{"compound": "4H-SiC", "space_group": "P63mc", "system": "Nb on Si's site, 4H polytype, charge -1, spin 1, on the quasi-cubic site of Si, about C3v symmetry, nucleus: Nb with 5 C at 2.08 to 2.78 Å, part of the defect and with the most spin", "method": "r²SCAN on HSE06 geometries", "remark": "transition-metal guests' couplings missed their lab check; much of the isotropic part may be the PAW potential's error; the PAW potential put a test molecule's isotropic part far off; the orbital term is left out, and may be large; in a test radical the isotropic part was over 25% off the all-electron value", "isotropic part of the ⁹³Nb hyperfine tensor [MHz]": -151}
{"compound": "MgO", "system": "Nb_Mg, charge +2, spin 1/2, about D4h symmetry, nucleus: Nb with 6 O at 2.00 to 2.09 Å, part of the defect and with the most spin", "method": "HSE06", "remark": "transition-metal guests' couplings missed their lab check; much of the isotropic part may be the PAW potential's error; the PAW potential put a test molecule's isotropic part far off; the orbital term is left out, and may be large", "isotropic part of the ⁹³Nb hyperfine tensor [MHz]": -261}
{"compound": "m-HfO2", "system": "Nb_Hf–Zr_Hf, charge -1, spin 1, about C1 symmetry, nucleus: Nb with 7 O at 2.11 to 2.28 Å, part of the defect and with the most spin", "method": "DD-PBE0 on HSE06 geometries", "remark": "transition-metal guests' couplings missed their lab check; much of the isotropic part may be the PAW potential's error; the PAW potential put a test molecule's isotropic part far off; the orbital term is left out, and may be large", "isotropic part of the ⁹³Nb hyperfine tensor [MHz]": -246}